Simulation summary

A pair made of a single vacancy and substitutional tin in cubic C (Fd-3m, no. 227) (charge +1, spin 1/2, about C2h symmetry, nucleus: C with 4 C at 1.51 to 1.56 Å, 1.51 Å from the atom with the most spin, mean of 4 alike) was studied in r2SCAN on HSE06 geometries (remark: in a test radical the isotropic part was over 25% off the all-electron value), where its ¹³C Fermi contact term a equals -8.34 MHz and its ¹³C anisotropic hyperfine parameter b (A∥ = a + 2b) equals 1.62 MHz.

Copper incorporated on the silicon sublattice in 3C-SiC (F-43m, no. 216) (3C polytype, charge -1, spin 1, about C3v symmetry, nucleus: C with 3 Si at 1.82 Å and 1 Cu at 1.99 Å, 1.99 Å from the atom with the most spin) was studied in PBEsol on HSE06 geometries, where its ¹³C Fermi contact term a equals -0.86 MHz, its ¹³C anisotropic hyperfine parameter b (A∥ = a + 2b) equals -0.40 MHz and its N↑ − N↓ in the atom's Voronoi cell equals 0.051 electrons.